DFT results

the reaction Rh(C2H4)(Cp)* → Rh(Cp)* + C2H4* on Rh(111)
functional: harmonic transition-state theory on RPBE//rev-vdW-DF2
remark: an adsorbate's ring lies on the surface, and has nearly left its metal
log10 of the forward rate constant in s⁻¹ (200 °C): 7.0
log10 of the forward rate constant in s⁻¹ (300 °C): 8.0
log10 of the forward rate constant in s⁻¹ (400 °C): 8.7

surface reaction Mo(C₆H₆)₂(ads) → Mo(C₆H₆)(ads) + C₆H₆(ads) on CO-covered Mo(110) (9.1 CO per nm²), supercell area of 1.75 nm²
functional: harmonic transition-state theory on rev-vdW-DF2
remark: this method missed its lab check on clean surfaces' barriers; the program warned about an electronic state; the barrier may be too high, as the path starts above the reactants' lowest state; the path may rise further; only an estimate, as no saddle converged; may be too fast, as any rise to the separated fragments isn't counted
log10 of the forward rate constant in s⁻¹ (200 °C): 3.3
log10 of the forward rate constant in s⁻¹ (300 °C): 4.9
log10 of the forward rate constant in s⁻¹ (400 °C): 6.0

reaction Ir(Me-amd)(CO)2* → Ir(CO)2* + Me-amd* on Ir(111) precovered with 11.2 Al per nm², 1.61 nm² cell, Me-amd: N,N'-dimethylacetamidinate
functional: harmonic transition-state theory on r2SCAN+rVV10//rev-vdW-DF2
remark: the same calculation in rev-vdW-DF2 missed its lab check on clean surfaces' barriers; the surface itself rearranges; an adsorbed state may be short-lived; the search may have missed a lower arrangement of the layer; may be too fast, as any rise to the separated fragments isn't counted
log10 of the forward rate constant in s⁻¹ (200 °C): 11.8
log10 of the forward rate constant in s⁻¹ (300 °C): 12.0
log10 of the forward rate constant in s⁻¹ (400 °C): 12.2